| crystal | symmetry | functional | remark | enthalpy of mixing ΔH_mix from the P4/mmm end members K2ClI and Cs2ClI [meV per atom] |
|---|---|---|---|---|
| Cs3KCl2I2 | I4/mmm | DFT (r2SCAN) | doubtful: the cell and its end members may not have kept one structure | 21.62 |